{"compound": "SrAu2GeS2Se2", "space_group": "C2", "method": "DFT (PBEsol)", "remark": "without LO-TO splitting", "highest zone-center phonon frequency [cm⁻¹]": 366}
{"compound": "Nb1 Rb3 Se1 Te3", "space_group": "#160", "method": "DFT-LDA", "volume [Å³ per atom]": 37.2}
{"compound": "ScRuCoP2 (scandium ruthenium cobalt phosphide)", "space_group": "#119", "method": "r2SCAN+rVV10", "density of states within about 0.2 eV of the Fermi level [states/eV per atom]": 0.406}
{"compound": "MgAuSb", "space_group": "F-43m", "system": "on the lattice of MgPtSb", "method": "HSE06 hybrid DFT", "density of states within about 0.2 eV of the Fermi level [states/eV per atom]": 0.090}
{"compound": "Rb4BeAs2 (rubidium beryllium arsenide)", "space_group": "#166", "system": "in the unit cell of Cs4BeAs2", "method": "HSE06 hybrid DFT", "calculated band gap [eV]": 1.06}
{"compound": "ScAl5N6 (scandium aluminum nitride)", "space_group": "#156", "method": "r2SCAN meta-GGA", "lattice constant a [Å]": 3.162, "lattice constant c [Å]": 15.28, "density [g/cm³]": 3.311, "mean distance to the nearest neighbour [Å]": 1.907, "shortest distance from Al to its first shell of neighbours [Å]": 1.882, "longest distance from Al to its first shell of neighbours [Å]": 1.915}
{"compound": "Ba1 Ir1 Ni1 O6 Sr1", "space_group": "#216", "method": "HSE06 hybrid DFT", "density [g/cm³]": 7.565, "mean distance to the nearest neighbour [Å]": 2.109, "lattice constant a [Å]": 7.948, "mean distance from Ba to its 12 nearest neighbours [Å]": 2.811, "mean distance from Sr to its 12 nearest neighbours [Å]": 2.811}
{"compound": "KLaHf2O6 (potassium lanthanum hafnium oxide)", "space_group": "#12", "method": "MACE-MPA-0 (machine-learned potential)", "formation energy [eV per atom]": -3.36}